Simulation summary

Q: What does rev-vdW-DF2//r2SCAN+rVV10 give for the reaction [C4H12NSi]H* + Ru(EtCp)2 → [C4H12NSi]Ru(EtCp)* + EtCpH (Ru(EtCp)2 = bis(ethylcyclopentadienyl)ruthenium) at a full inhibitor layer of bis(dimethylamino)dimethylsilane (bound by SiMe2(NMe2)2 + 2 H* → SiC4H13N* + C2H7N; 2.0 per nm²), less one molecule per cell, on OH-terminated a-WO₃ (4.1 OH/nm²) as a model for tungsten native oxide (in-plane cell area 1.46 nm²) (remark: not checked against measurements; one patch of a glass that a learned potential made)?
A: The energy of the transition state with respect to the separated reactants is 2.45 eV, the barrier height measured from the adsorbed state is 3.46 eV and the energy change of reaction from isolated reactants to adsorbed products is 1.51 eV.

Q: What does r2SCAN-D4//ωB97X-D3(BJ) give for the dissociative (e,2e) reaction of gas-phase AsBr yielding As⁺ and atomic Br (remark: not checked against measurements; an atom's spin-orbit lowering may be too small)?
A: The 0 K thermochemical threshold energy is 12.78 eV.

Task: estimate the RPBE//r2SCAN+rVV10 result for the reaction O-Hf(NEtMe)3* + H2O + H2O → O-Hf(NEtMe)2(OH)* + HNEtMe + H2O (co-reactant's ligand exchange; following O-H* + Hf(NEtMe)4 → O-Hf(NEtMe)3* + HNEtMe; the grafted Hf is bonded to one O and one OH of the surface) on hydroxylated α-cristobalite SiO₂(101) with 4.9 single silanols per nm² (in-plane supercell area 1.63 nm²) (remark: not checked against measurements).
Answer: pre-reaction co-adsorption energy of both molecules, negative for binding -0.51 eV, ΔE_rxn from the separated reactants to the separated products -0.96 eV, E(separated products, best site found) − E(separated reactants) -1.20 eV, pre-desorption reaction energy, from separated reactants to adsorbed products -0.56 eV and E_des (both gaseous products together) -0.40 eV

Q: What does r2SCAN on r2SCAN+rVV10 geometries give for a Hf atom (bonded to 4 Cl, and to 2 F of the surface) of intact adsorbed HfCl4 on fluorinated (1̄11) surface of monoclinic HfO₂ with 18.3 F atoms per nm² (surface coverage 0.76 nm⁻²) (remark: the surface is metastable, as it has a lower form; partly dissociated, with a bond stretched by over 18%; a bond of the surface opens)?
A: The ground-state QTAIM charge of Hf is 2.44 e, the Bader atomic charge q(Hf) in the core-hole final state, hole charge counted is 2.49 e and the change in adsorbate Bader electron population from the ground state to the core-hole state (overestimates electron transfer) is 0.18.

Task: estimate the r2SCAN+rVV10 with HSE06 band edges result for Se substituting for S (Se_S) in 2H-molybdenum disulfide [P6₃/mmc] (atoms exchanged with reservoirs of the pure elements) (remark: not checked against measurements).
Answer: formation energy for E_F in the middle of the band gap 0.37 eV and thermodynamically stable charge state at E_F = E_VBM + E_g/2 0.00 e

Task: estimate the PBEsol on r2SCAN+rVV10 geometries result for La in place of Hf paired with a vacancy of O at the 180° domain wall on (010) in polar orthorhombic (Pca21) HfO2 (with the tetragonal pattern reversed and the polar layers in register, which is locally Pbca, charge +1, defect at (0, 0, 0) and (-0.25, -0.25, -0.25) of the non-polar parent's cell, 3-fold O site, one defect per 53 Å² of wall) (remark: not checked against measurements; the defect changes its form as the wall passes; a layer can be half reversed, so the wall's places are only nominal; uncorrected for its images' field, which can attract the wall).
Answer: defect–domain-wall binding energy (positive = attractive) -0.019 eV

Q: What does optB88-vdW//r2SCAN+rVV10 give for the reaction N-H* + SiMe2(nBu)(NMe2) → N-SiMe2(nBu)* + HNMe2 (SiMe2(nBu)(NMe2) = butyl(dimethylamino)dimethylsilane) on a-Si₃N₄ slab terminated by NH₂ (4.3 nm⁻²) and NH (4.3 nm⁻²) (in-plane cell area 2.33 nm²) (remark: r2SCAN+rVV10 missed its lab check on barriers; its edge-sharing tetrahedra may be unusually reactive; one patch of a glass that a learned potential made; the slab has a lower form)?
A: The barrier height measured from the adsorbed state is 1.33 eV and the energy of the transition state with respect to the separated reactants is 0.29 eV.

Q: What does HSE06 (partly with r2SCAN force constants) + T-matrix and Boltzmann transport give for the Ga vacancy in β-gallium oxide [C2/m] (1 × 10²⁰ defects per cm³ on tetrahedral gallium sites, each of charge -3, excluding scattering by free electrons and holes, mean over crystal directions) (remark: the same calculation in r2SCAN missed its lab check on dopants that give free carriers; the defect's scattering is probably a little low; the change in the bonds probably reaches beyond the atoms calculated; a lower structure may have been missed; this charge state may not be the stable one)?
A: The phonon thermal conductivity at 300 K with mean free paths limited to 20 nm by boundary scattering is 4.49 W m-1 K-1, the phonon thermal conductivity at 300 K with mean free paths limited to 100 nm by boundary scattering is 6.62 W m-1 K-1 and the phonon thermal conductivity at 300 K with mean free paths limited to 1000 nm by boundary scattering is 9.68 W m-1 K-1.